formula; symmetry; case; experiment; method; result
Ca₂Cu₂Si; C2/c; -; -; DFT-r2SCAN; "mean Bader atomic volume of calcium 14.3 Å³; mean Bader atomic volume of copper 20.8 Å³; mean Bader atomic volume of silicon 27.4 Å³"
NaH₃Se₂O₆; P2₁/c; -; optical gap = 4.9 eV (single crystal, 298 K, approximate value, optical absorption edge); GW (G0W0@r2SCAN); "calculated direct gap Eg^dir 7.49 eV; Z_VBM 0.79; Z_CBM 0.83; calculated band-gap energy (incl. SOC) 7.34 eV; calculated Eg^dir (with SOC) 7.49 eV"
La₃Mo₂O₁₀; P1; -; -; r2SCAN+U; ΘCW 0.005 K
SrAgPb₂Cl₈; P2/m; -; -; r2SCAN+rVV10; "EFG tensor eigenvalue Vzz for Ag -6.85 ×10²¹ V/m²; EFG asymmetry (Ag) 0.06; EFG tensor eigenvalue Vzz for Sr 5.17 ×10²¹ V/m²; EFG asymmetry (Sr) 0.10; unsigned quadrupole coupling constant (QCC) of Sr 38.1 MHz; highest pure quadrupole resonance frequency of strontium 6.35 MHz"
Am2TaVO6; P21/c; -; -; r2SCAN+U; "mean Bader atomic volume of americium 18.0 Å³; mean Bader atomic volume of tantalum 8.9 Å³; mean Bader atomic volume of vanadium 9.3 Å³; mean Bader atomic volume of oxygen 12.1 Å³"
Zr₂GaSi; Amm2; -; -; DFT-r2SCAN; average interband dielectric loss factor ε″ over the 800–2500 nm band 23
Ca₅Sn₂P₆; Pbam; -; -; DFT-r2SCAN; calculated electronic band gap 0.8 eV
YScGa; Pnma; -; -; DFT-r2SCAN; "4p orbital population per Ga atom (occupied states) 2.8; occupied Ga 4p band center relative to the Fermi level -1.42 eV"
K₂CrOF₅; Cmcm; -; -; r2SCAN+U; avg. spin mag. moment per Cr (own + induced) 1 μB
Bi₂CoSbO₈; Cmmm; -; -; r2SCAN+U; "unsigned quadrupole coupling constant (QCC) of Co 81.3 MHz; highest pure quadrupole resonance frequency of cobalt 16.0 MHz; EFG tensor eigenvalue Vzz for Sb -7.31 ×10²¹ V/m²; EFG asymmetry (Sb) 0.29; unsigned quadrupole coupling constant (QCC) of Sb 96.0 MHz; highest pure quadrupole resonance frequency of antimony 28.3 MHz"
filled skutterudite NdFe₄P₁₂; -; -; -; DFT-r2SCAN; "plasma energy 1.59 eV; Fermi-surface rms average of vF 1.72 ×10⁵ m/s; bulk resistivity × electron mean free path 38.9 ×10⁻¹⁶ Ω m²"
LiBaNpTe₃; Cmcm; Np-237 Moessbauer spectrometry; -; r2SCAN+rVV10; neptunium isomer shift referenced to NpAl₂ 24 mm/s
Cu₂O; Fd3̄m; -; -; DFT-r2SCAN; "average Cu Bader charge 0.59 e; average O Bader charge -1.17 e"
Fr₂LiEuBr₆; Fm3̄m; -; -; r2SCAN+rVV10; max. atomic-sphere spin moment ms 6.25 μB
Ba₅Bi₂O₉(O₂); C2; -; -; DFT-r2SCAN; "hole effective mass along b 3.4 m_e; a-axis hole effective mass 4.4 m_e"
La2CoGa2; C2/m; -; -; DFT-r2SCAN; "5d orbital population per La atom (occupied states) 2.3; occupied La 5d band center relative to the Fermi level -1.85 eV; 4f orbital population per La atom (occupied states) 0.2; occupied La 4f band center relative to the Fermi level -1.21 eV; 3d orbital population per Co atom (occupied states) 7.7; occupied Co 3d band center relative to the Fermi level -2.10 eV"